DFT results

We ran LDA on Pt substituting for Pd (next to 7 Au and 3 Pd) in BaPd5Au7 [Imm2] (10% Pt) and found that its density of electronic states g(E) within roughly 0.4 eV on either side of the Fermi level is 0.501 states/eV per atom.